Simulation summary

We ran r²SCAN on intermetallic Fe$_{2}$Ni in I4/mmm, No. 139 (remark: doubtful: it includes the strain energy of another functional's geometry) and found that its heat of formation is -0.05 eV/atom. Experimentally, HfO2 (phase not stated) has a formation enthalpy of -3.845 eV/atom (298 K). When cubic hafnium dioxide is calculated with PBE (remark: doubtful: it includes the strain energy of another functional's geometry), the heat of formation is -3.53 eV/atom. We ran SCAN on calcium lead zirconium oxide (CaPbZr$_{2}$O$_{6}$) in P4/mmm, No. 123 (remark: doubtful: it includes the strain energy of another functional's geometry) and found that its heat of formation is -3.11 eV/atom. We ran PBEsol on Sn2AlTaO6 in P4/mmm and found that its heat of formation is -2.24 eV/atom. When intermetallic ZrTi$_{2}$Pb$_{2}$Sn$_{2}$ in Fmmm, No. 69 is calculated with PET-MAD-S 1.6 (machine-learned potential), the heat of formation is -0.01 eV/atom. When sodium aluminum chromium oxide (NaAlCrO$_{4}$) in P2$_{1}$3, No. 198 is calculated with PBE+U, the heat of formation is -2.47 eV/atom. We ran PBE on lead cadmium selenide (Pb$_{2}$CdSe$_{3}$) in P$\bar{3}$m1, No. 164 and found that its heat of formation is -0.53 eV/atom. We ran PBE on Al$_{8}$P$_{7}$As in R3, No. 146 and found that its heat of formation is -0.45 eV/atom. When vanadium niobium molybdenum oxide (V$_{2}$NbMoO$_{8}$) in Cmmm, No. 65 is calculated with PBEsol, the heat of formation is -2.41 eV/atom. When Rb$_{2}$TeCl$_{3}$Br$_{3}$ in R3m, No. 160 is calculated with r2SCAN+rVV10 (remark: doubtful: it includes the strain energy of another functional's geometry), the heat of formation is -1.46 eV/atom. When cubic CaRuO3 in Pm-3m is calculated with PBEsol, the heat of formation is -1.75 eV/atom. When gallium aluminum phosphide (GaAl$_{6}$P$_{7}$) in Cm, No. 8 is calculated with LDA (remark: doubtful: it includes the strain energy of another functional's geometry), the heat of formation is -0.60 eV/atom. We ran PW91 on ScInN2 in P4/mmm and found that its heat of formation is -0.76 eV/atom. We ran LDA on LiScF4 in R-3m and found that its heat of formation is -3.75 eV/atom. When intermetallic ZrZn$_{3}$ in Pm$\bar{3}$m, No. 221 is calculated with LDA, the heat of formation is -0.27 eV/atom. When HfWN2 in P3m1 is calculated with PBE (remark: doubtful: it includes the strain energy of another functional's geometry), the heat of formation is -0.56 eV/atom. We ran PBE on La2BiInO6 in P-6m2 and found that its heat of formation is -2.42 eV/atom. We ran LAK on HfTe2 in Fd-3m (remark: doubtful: it includes the strain energy of another functional's geometry) and found that its heat of formation is -0.79 eV/atom. We ran PBE on mercury beryllium sulfide (HgBe$_{3}$S$_{4}$) in Cm, No. 8 and found that its heat of formation is -0.70 eV/atom. When cesium aluminum selenide (CsAlSe$_{2}$) in Fd$\bar{3}$m, No. 227 is calculated with MACE-MPA-0 (machine-learned potential), the heat of formation is -0.84 eV/atom. We ran PBEsol on indium gallium antimonide (In$_{3}$Ga$_{4}$Sb$_{7}$) in R3m, No. 160 and found that its heat of formation is -0.08 eV/atom. We ran PBE on NaInS2 in I-42d (remark: doubtful: it includes the strain energy of another functional's geometry) and found that its heat of formation is -0.92 eV/atom. We ran PBEsol on Cd$_{2}$OSe in R$\bar{3}$m, No. 166 and found that its heat of formation is -0.62 eV/atom. When magnesium cadmium fluoride (Mg$_{3}$CdF$_{8}$) in Pm$\bar{3}$m, No. 221 is calculated with PBE+D3, the heat of formation is -3.24 eV/atom.